DFT results

Calculations on Cl2 F1 H1 Sr2 (space group #115) with r²SCAN + SOC yield a valence spin splitting of 0.00 meV and a conduction spin splitting of 0.00 meV.

With r²SCAN, we obtain for BaScIn2 (space group P4/mmm) an interband ε2 (0.5 eV) of 18, an interband ε2 (0.75 eV) of 13, an interband ε2 (1 eV) of 16, an interband ε2 (1.25 eV) of 20, an interband ε2 (1.5 eV) of 24 and an interband ε2 (2 eV) of 19.

With r²SCAN, we obtain for Sc5NiAl4 (space group P4/mmm) an interband ε2 (3 eV) of 15 and an interband ε2 (5 eV) of 5.9.

Calculations on Ca1 Cu1 La1 Se3 (space group #63) with r²SCAN+rVV10 shifted to the HSE06 gap yield a calculated onset above band gap of 0.53 eV, an onset of direct absorption at 10 per μm of 3.40 eV, a direct absorption at 589 nm of 0.00 per μm and an efficiency of an ideal solar cell 0.5 μm thick by direct absorption of 10.9 %.

With r²SCAN+U+rVV10, we obtain for I6 In1 Ti2 (space group #5) an electron mass (normal to the ab plane) of 4.3 m_e, an electron mass (along a) of 6.8 m_e and an electron mass (along b) of 12 m_e.

Calculations on Cs1 F4 Pd1 Rb1 (space group #47) with r²SCAN yield an electron effective mass of 5.40 electron masses.

With r²SCAN+rVV10, we obtain for Ag1 Ba7 O2 Sb2 (space group #139) a bulk modulus of 37 GPa.

With r²SCAN, we obtain for Mn2Al3 (space group I4/mmm) a mean Bader basin volume (Mn) of 15.5 Å³ and a mean Bader basin volume (Al) of 13.3 Å³.